Task: estimate the HSE06 ΔSCF result for a Si atom (bonded to 4 Si at 2.35 to 2.37 Å; 2.9 Å from the defect's centre; 7.6 Å into the Si0.75Ge0.25 from the interface) at interstitial H (charge -1; 7.7 Å into the Si0.75Ge0.25 from the interface) in a stack of Si strained to the in-plane lattice of Si0.75Ge0.25(001) (remark: atoms' shifts narrowly missed their lab check; one small model of the interface; the frozen core made Si's shifts 12% too large in test molecules).
Answer: core-level Si 2p binding-energy shift (relative to the mean line inside the Si0.75Ge0.25 without the defect) -0.30 eV

Task: estimate the HSE06 ΔSCF result for a Si atom (bonded to 3 Si at 2.35 to 2.55 Å and 1 Ge at 2.47 Å; 2.1 Å from the defect's centre; 7.8 Å into the Si0.75Ge0.25 from the interface) at a Si vacancy (charge -2; 8.9 Å into the Si0.75Ge0.25 from the interface) in a stack of SiO2 on Si0.75Ge0.25(001) biaxially strained to the Si lattice constant (remark: atoms' shifts narrowly missed their lab check; one small model of the interface; the alloy is an ordered stand-in; the frozen core made Si's shifts 12% too large in test molecules).
Answer: core-level Si 2p binding-energy shift (relative to the mean line inside the Si0.75Ge0.25 without the defect) -0.87 eV

Task: estimate the HSE06 ΔSCF result for a Si atom (bonded to 1 O at 1.68 Å, 2 Si at 2.39 to 2.48 Å and 1 Ge at 2.47 Å; 1.3 Å from the defect's centre; 0.3 Å into the Si0.5Ge0.5 from the Si0.5Ge0.5/SiO2 interface at the channel's upper face) at an O vacancy (charge 0; 0.1 Å into the amorphous SiO2 from the Si0.5Ge0.5/SiO2 interface at the channel's upper face) in a stack of HfO2/SiO2 on Si0.5Ge0.5(001) pseudomorphically strained to Si (remark: atoms' shifts narrowly missed their lab check; one small model of the interface; the alloy is an ordered stand-in; the frozen core made Si's shifts 12% too large in test molecules).
Answer: core-level Si 2p binding-energy shift (relative to the mean line inside the Si0.5Ge0.5 without the defect) 1.30 eV

Q: What does HSE06 ΔSCF give for a Si atom (bonded to 3 N at 1.76 to 2.03 Å; 3.7 Å from the defect's centre; 5.4 Å into the amorphous Si3N4 from the other interface) at an N vacancy (charge -3; 5.8 Å into the amorphous Si3N4 from the interface) in a stack of SiO2 film on Si3N4 (remark: atoms' shifts narrowly missed their lab check; one small model of the interface; atoms move off their sites; a lower structure may be missing; the frozen core made Si's shifts 12% too large in test molecules)?
A: The core-level Si 2p binding-energy shift (relative to the mean line inside the amorphous Si3N4 without the defect) is -2.89 eV.

Q: What does r2SCAN ΔSCF on HSE06 geometries give for a Si atom (bonded to 3 O at 1.62 to 1.63 Å and 1 Si at 2.40 Å; 1.2 Å from the defect's centre; 2.9 Å into the amorphous SiO2 from the interface) at an O vacancy (charge 0; 1.9 Å into the amorphous SiO2 from the interface) in a stack of layer of (100)-oriented o-Hf0.5Zr0.5O2 with an amorphous SiO2 underlayer (remark: atoms' shifts narrowly missed their lab check; one small model of the interface; the alloy is an ordered stand-in; the frozen core made Si's shifts 12% too large in test molecules)?
A: The core-level Si 2p binding-energy shift (relative to the same atom without the defect) is -0.55 eV.

Task: estimate the HSE06 ΔSCF result for a Si atom (bonded to 3 Si at 2.35 to 2.41 Å; 2.1 Å from the defect's centre; 8.7 Å into the Si from the interface) at a Si vacancy (charge -1; spin moment 1 μB; 8.6 Å into the Si from the interface) in a stack of SiO2 on Si(110) (remark: atoms' shifts narrowly missed their lab check; one small model of the interface; the mean of any spin-split line; the frozen core made Si's shifts 12% too large in test molecules).
Answer: core-level Si 2p binding-energy shift (relative to the same atom without the defect) -1.01 eV

Task: estimate the r2SCAN ΔSCF on HSE06 geometries result for a Si atom (bonded to 1 H at 1.67 Å and 4 Si at 2.35 to 2.53 Å; bonded to the added H; 8.4 Å into the Si from the interface) at interstitial H (charge -1; 7.4 Å into the Si from the interface) in a stack of Al2O3/Si(001) (remark: atoms' shifts narrowly missed their lab check; one small model of the interface; the frozen core made Si's shifts 12% too large in test molecules).
Answer: core-level Si 2p binding-energy shift (relative to the same atom without the defect) -0.48 eV

Q: What does r2SCAN ΔSCF on HSE06 geometries give for a Si atom (bonded to 3 O at 1.61 to 1.66 Å and 1 Si at 2.41 Å; 1.3 Å from the defect's centre; 3.6 Å into the amorphous SiO2 from the interface at the Si face (0001) of 4H-SiC) at an O vacancy (charge +2; 2.7 Å into the amorphous SiO2 from the interface at the Si face (0001) of 4H-SiC) in a stack of SiO2 on 4H-SiC(0001) and (000-1) (remark: atoms' shifts narrowly missed their lab check; one small model of the interface; the frozen core made Si's shifts 12% too large in test molecules; includes this model's interface dipole; not converged with the cell's size)?
A: The core-level Si 2p binding-energy shift (relative to the mean line inside the 4H-SiC without the defect) is 1.91 eV.

Task: estimate the HSE06 ΔSCF result for a Si atom (bonded to 1 H at 1.48 Å and 4 O at 1.67 to 1.76 Å; bonded to the added H; 4.7 Å into the amorphous SiO2 from the interface) at interstitial H (charge -1; 4.7 Å into the amorphous SiO2 from the interface) in a stack of monoclinic HfO2(001) on amorphous SiO2 (remark: atoms' shifts narrowly missed their lab check; one small model of the interface; the frozen core made Si's shifts 12% too large in test molecules).
Answer: core-level Si 2p binding-energy shift (relative to the mean line inside the amorphous SiO2 without the defect) -2.51 eV

Task: estimate the HSE06 ΔSCF result for a Si atom (bonded to 3 O at 1.56 to 1.66 Å and 1 F at 1.66 Å; bonded to the added F; 0.6 Å into the amorphous HfO2 from the SiO2/HfO2 interface nearest the channel's upper face) at an O vacancy with added F (charge +1; at the SiO2/HfO2 interface nearest the channel's upper face) in a stack of La-doped HfO2/SiO2 dielectric stack on the (001) surface of silicon (remark: atoms' shifts narrowly missed their lab check; one small model of the interface; the frozen core made Si's shifts 12% too large in test molecules).
Answer: core-level Si 2p binding-energy shift (relative to the same atom without the defect) 1.50 eV

Task: estimate the r2SCAN ΔSCF on HSE06 geometries result for a Si atom (bonded to 1 F at 1.57 Å and 3 O at 1.61 to 1.64 Å; bonded to the added F; 5.8 Å into the amorphous SiO2 from the other interface) at an O vacancy with added 2 F (charge 0; 5.3 Å into the amorphous SiO2 from the interface) in a stack of bilayer model 2 of a-SiO2 on top of a-InGaZnO4 (remark: atoms' shifts narrowly missed their lab check; one small model of the interface; the frozen core made Si's shifts 12% too large in test molecules).
Answer: core-level Si 2p binding-energy shift (relative to the mean line inside the amorphous SiO2 without the defect) 0.38 eV

Task: estimate the HSE06 ΔSCF result for a Si atom (bonded to 2 Si at 2.35 to 2.48 Å and 1 Ge at 2.40 Å; 2.1 Å from the defect's centre; 6.3 Å into the Si0.5Ge0.5 from the interface) at a Ge vacancy (charge 0; 4.9 Å into the Si0.5Ge0.5 from the interface) in a stack of Si0.5Ge0.5 grown pseudomorphically on Si(001) (remark: atoms' shifts narrowly missed their lab check; one small model of the interface; the frozen core made Si's shifts 12% too large in test molecules).
Answer: core-level Si 2p binding-energy shift (relative to the same atom without the defect) 0.02 eV

Task: estimate the HSE06 ΔSCF result for a Si atom (bonded to 4 O at 1.57 to 1.73 Å; 2.2 Å from the defect's centre; 1.5 Å into the amorphous SiO2 from the interface) at an O vacancy (charge +2; 3.1 Å into the amorphous SiO2 from the interface) in a stack of a-ZrO2 on a-SiO2 (remark: atoms' shifts narrowly missed their lab check; one small model of the interface; the frozen core made Si's shifts 12% too large in test molecules; not converged with the cell's size).
Answer: core-level Si 2p binding-energy shift (relative to the same atom without the defect) 0.30 eV

Task: estimate the HSE06 ΔSCF result for a Si atom (bonded to 4 O at 1.60 to 1.75 Å; 2.7 Å from the defect's centre; 2.7 Å into the amorphous SiO2 from the interface) at an O vacancy (charge +2; 4.3 Å into the amorphous SiO2 from the interface) in a stack of SiO2 on GaN(1-100) (remark: atoms' shifts narrowly missed their lab check; one small model of the interface; the frozen core made Si's shifts 12% too large in test molecules).
Answer: core-level Si 2p binding-energy shift (relative to the mean line inside the amorphous SiO2 without the defect) 1.58 eV

Q: What does PBEsol ΔSCF on HSE06 geometries give for a Si atom (bonded to 4 Si at 2.34 to 2.37 Å; 2.6 Å from the defect's centre; 7.5 Å into the Si from the other interface) at interstitial H (charge -1; 7.9 Å into the Si from the interface) in a stack of Si4O5N2/Si(001) (remark: atoms' shifts narrowly missed their lab check; one small model of the interface; the frozen core made Si's shifts 12% too large in test molecules)?
A: The core-level Si 2p binding-energy shift (relative to the mean line inside the Si without the defect) is -0.48 eV, the initial-state part of the Si 2p shift (relative to the mean line inside the Si without the defect) is -0.44 eV and the final-state (screening) part of the Si 2p shift (relative to the mean line inside the Si without the defect) is -0.04 eV.

Task: estimate the r2SCAN ΔSCF result for the bismuth–platinum complex (Bi_Si–Pt_Si) in diamond cubic elemental silicon (charge +1, atom: Si with 1 Pt at 2.34 Å and 3 Si at 2.35 to 2.38 Å, 2.3 Å from the defect) (remark: such values missed their lab check; the ground state's spin is unsure; one k-point can split like atoms by about 0.3 eV; the frozen core may make Si's shifts 10 to 20% too large; less sure, as charge may have moved towards the hole).
Answer: core-level Si 2p binding-energy shift (relative to the perfect crystal) 0.46 eV and final-state (screening) part of the Si 2p shift (relative to the perfect crystal) -0.16 eV

Q: What does r2SCAN ΔSCF on HSE06 geometries give for a Si atom (bonded to 1 H at 1.48 Å, 2 Si at 2.33 Å and 1 Ge at 2.38 Å; bonded to the added H; 1.6 Å into the Si0.75Ge0.25 from the Si0.75Ge0.25/SiO2 interface at the channel's upper face) at a Si vacancy with added 3 H (charge +1; 2.9 Å into the Si0.75Ge0.25 from the Si0.75Ge0.25/SiO2 interface at the channel's upper face) in a stack of HfO2/SiO2 on Si0.75Ge0.25(001) pseudomorphically strained to Si (remark: atoms' shifts narrowly missed their lab check; one small model of the interface; the alloy is an ordered stand-in; the frozen core made Si's shifts 12% too large in test molecules)?
A: The core-level Si 2p binding-energy shift (relative to the mean line inside the Si0.75Ge0.25 without the defect) is -0.02 eV.

Task: estimate the HSE06 ΔSCF on r2SCAN geometries result for the silicon–vacancy complex (Si_Y–V_Y) in cubic yttrium(III) oxide (Ia-3) (charge -2, on the Y site with 6 O at 2.25 to 2.33 Å, atom: Si with 4 O at 1.64 to 1.69 Å, part of the defect) (remark: such values missed their lab check; the frozen core may make Si's shifts 10 to 20% too large).
Answer: core-level Si 2p binding-energy shift (relative to Si on Y's site at charge +1) -0.84 eV

Q: What does HSE06 ΔSCF give for a Si atom (bonded to 1 H at 1.48 Å and 3 O at 1.58 to 1.66 Å; bonded to the added H; 0.2 Å into the amorphous Al2O3 from the interface) at an O vacancy with added 2 H (charge 0; 0.8 Å into the amorphous Al2O3 from the interface) in a stack of a-Al2O3 on a-SiO2 (remark: atoms' shifts narrowly missed their lab check; one small model of the interface; the frozen core made Si's shifts 12% too large in test molecules; includes this model's interface dipole)?
A: The core-level Si 2p binding-energy shift (relative to the mean line inside the amorphous SiO2 without the defect) is -0.60 eV.

Q: What does r2SCAN ΔSCF give for the magnesium–silicon complex (Mg_Al–Si_Al) in α-aluminium oxide (R-3c) (charge 0, atom: Si with 6 O at 1.80 to 1.84 Å, part of the defect) (remark: such values missed their lab check; the frozen core may make Si's shifts 10 to 20% too large)?
A: The core-level Si 2p binding-energy shift (relative to Si on Al's site at charge +1) is -0.52 eV, the initial-state part of the Si 2p shift (relative to Si on Al's site at charge +1) is -0.51 eV and the final-state (screening) part of the Si 2p shift (relative to Si on Al's site at charge +1) is -0.01 eV.

Q: What does r2SCAN ΔSCF on HSE06 geometries give for a Si atom (bonded to 4 N at 1.66 to 1.82 Å; 2.3 Å from the defect's centre; 4.6 Å into the amorphous Si3N4 from the interface) at interstitial H (charge +1; 3.3 Å into the amorphous Si3N4 from the interface) in a stack of Si3N4/Si(111) (remark: atoms' shifts narrowly missed their lab check; one small model of the interface; the frozen core made Si's shifts 12% too large in test molecules)?
A: The core-level Si 2p binding-energy shift (relative to the same atom without the defect) is 1.10 eV.

Q: What does PBEsol ΔSCF on HSE06 geometries give for a Si atom (bonded to 3 N at 1.73 to 1.78 Å and 1 Si at 2.44 Å; 1.4 Å from the defect's centre; 4.8 Å into the amorphous Si3N4 from the interface at the N face (000-1) of Al0.25Ga0.75N) at an N vacancy (charge +1; 5.3 Å into the amorphous Si3N4 from the interface at the N face (000-1) of Al0.25Ga0.75N) in a stack of Si3N4 on the polar faces of Al0.25Ga0.75N (remark: atoms' shifts narrowly missed their lab check; one small model of the interface; includes a wider rearrangement of the stack; the frozen core made Si's shifts 12% too large in test molecules)?
A: The core-level Si 2p binding-energy shift (relative to the mean line inside the amorphous Si3N4 without the defect) is -0.57 eV, the initial-state part of the Si 2p shift (relative to the mean line inside the amorphous Si3N4 without the defect) is -0.17 eV and the final-state (screening) part of the Si 2p shift (relative to the mean line inside the amorphous Si3N4 without the defect) is -0.40 eV.

Q: What does HSE06 ΔSCF give for a Si atom (bonded to 4 O at 1.60 to 1.61 Å; 5.2 Å into the amorphous SiO2 from the interface) in a stack of a-SiO2 on rutile SnO2(101) (remark: atoms' shifts narrowly missed their lab check; one small model of the interface; the frozen core made Si's shifts 12% too large in test molecules)?
A: The core-level Si 2p binding-energy shift (relative to the mean line inside the amorphous SiO2) is -0.10 eV.

Task: estimate the r2SCAN ΔSCF result for the silicon–vacancy complex (Si_In–V_In) in zinc-blende indium(III) phosphide (F-43m) (charge -2, atom: Si with 4 P at 2.23 to 2.31 Å, part of the defect) (remark: such values missed their lab check; one k-point can split like atoms by about 0.3 eV; the frozen core may make Si's shifts 10 to 20% too large).
Answer: core-level Si 2p binding-energy shift (relative to Si on In's site at charge +1) -0.93 eV, initial-state part of the Si 2p shift (relative to Si on In's site at charge +1) -0.94 eV and final-state (screening) part of the Si 2p shift (relative to Si on In's site at charge +1) 0.01 eV

Q: What does HSE06 ΔSCF give for a Si atom (bonded to 2 Si at 2.31 to 2.34 Å and 1 Ge at 2.44 Å; 0.0 Å from the defect's centre; 0.7 Å into the Si0.5Ge0.5 from the interface) at a Si dangling bond (backed by two Si and one Ge, a centre of the Pb family) (charge -1; 0.7 Å into the Si0.5Ge0.5 from the interface) in a stack of SiO2 on Si0.5Ge0.5(001) biaxially strained to the Si lattice constant (remark: atoms' shifts narrowly missed their lab check; one small model of the interface; the alloy is an ordered stand-in; the frozen core made Si's shifts 12% too large in test molecules)?
A: The core-level Si 2p binding-energy shift (relative to the mean line inside the Si0.5Ge0.5 without the defect) is -1.45 eV.

Q: What does HSE06 ΔSCF on r2SCAN geometries give for iridium at an interstitial site (Ir_i) in beta-trisilicon tetranitride (P63/m) (charge +3, atom: Si with 4 N at 1.69 to 1.80 Å, 2.8 Å from the defect) (remark: such values missed their lab check; the frozen core may make Si's shifts 10 to 20% too large)?
A: The core-level Si 2p binding-energy shift (relative to the perfect crystal) is 1.85 eV.

Task: estimate the HSE06 ΔSCF result for a Si atom (bonded to 1 H at 1.79 Å and 4 C at 1.90 to 1.95 Å; bonded to the added H; 5.8 Å into the 4H-SiC from the interface at the Si face (0001) of 4H-SiC) at interstitial H (charge -1; 5.2 Å into the 4H-SiC from the interface at the Si face (0001) of 4H-SiC) in a stack of Al2O3 on 4H-SiC(0001) (remark: atoms' shifts narrowly missed their lab check; one small model of the interface; the frozen core made Si's shifts 12% too large in test molecules).
Answer: core-level Si 2p binding-energy shift (relative to the mean line inside the 4H-SiC without the defect) -0.52 eV

Task: estimate the PBEsol ΔSCF on r2SCAN geometries result for the magnesium–silicon complex (Mg_Zr–Si_Zr) in m-zirconium oxide (charge -2, atom: Si with 4 O at 1.64 to 1.73 Å and 1 Mg at 2.87 Å, part of the defect) (remark: such values missed their lab check; the frozen core may make Si's shifts 10 to 20% too large).
Answer: core-level Si 2p binding-energy shift (relative to Si on Zr's site at charge 0) -0.62 eV

Q: What does r2SCAN ΔSCF on HSE06 geometries give for a Si atom (bonded to 4 N at 1.70 to 1.78 Å; 3.4 Å from the defect's centre; 3.2 Å into the amorphous Si3N4 from the interface at the N face (000-1) of GaN) at an N vacancy (charge +1; 4.0 Å into the amorphous Si3N4 from the interface at the N face (000-1) of GaN) in a stack of Si3N4 on the polar faces of GaN (remark: atoms' shifts narrowly missed their lab check; one small model of the interface; the frozen core made Si's shifts 12% too large in test molecules)?
A: The core-level Si 2p binding-energy shift (relative to the mean line inside the amorphous Si3N4 without the defect) is 0.35 eV.

Task: estimate the HSE06 ΔSCF result for a Si atom (bonded to 4 O at 1.60 to 1.61 Å; 1.3 Å into the amorphous SiO2 from the interface) in a stack of SiO2 on diamond(111) (remark: atoms' shifts narrowly missed their lab check; one small model of the interface; the frozen core made Si's shifts 12% too large in test molecules).
Answer: core-level Si 2p binding-energy shift (relative to the mean line inside the amorphous SiO2) -1.64 eV

Q: What does LAK ΔSCF on r2SCAN geometries give for a Si atom (bonded to 3 O at 1.63 to 1.68 Å and 1 N at 1.65 Å; bonded to the added N; 4.6 Å into the amorphous SiO2 from the electrode's outer plane) at N on O's site (4.4 Å into the amorphous SiO2 from the electrode's outer plane) in a stack of amorphous SiO2 between Ru(0001) electrodes with 1.1 more O per nm² (remark: atoms' shifts narrowly missed their lab check; one small model of the interface; the shift's zero is unsure by a few tenths of an eV; the frozen core made Si's shifts 12% too large in test molecules)?
A: The core-level Si 2p binding-energy shift (relative to the mean line 3 to 5.5 Å from the metal in the amorphous SiO2 without the defect) is -2.74 eV.

Q: What does PBEsol ΔSCF on r2SCAN geometries give for the silicon–yttrium complex (Si_Hf–Y_Hf) in monoclinic hafnium dioxide (P21/c) (charge -1, atom: Si with 4 O at 1.64 to 1.71 Å, part of the defect) (remark: such values missed their lab check; the frozen core may make Si's shifts 10 to 20% too large)?
A: The core-level Si 2p binding-energy shift (relative to Si on Hf's site at charge 0) is -0.30 eV.